Calculated properties

r2SCAN+D3(BJ) predicts that TiZrSnS6 (Cm) (remark: doubtful: the cell and its end members may not have kept one structure) has a ΔE$_{mix}$ vs. C2/m TiSn$_{2}$S$_{6}$ and C2/m TiZr$_{2}$S$_{6}$ of 12.46 meV/atom.